Calculated properties

- ordered GeSe0.5Te0.5, two-dimensional structure: PBEsol unit-cell parameter a 4.050 Å, length of lattice vector b 4.171 Å, average nearest-neighbor distance 2.602 Å, height difference Δz between the highest and lowest atoms 2.865 Å, average distance from Se to its 3 nearest neighbors 2.622 Å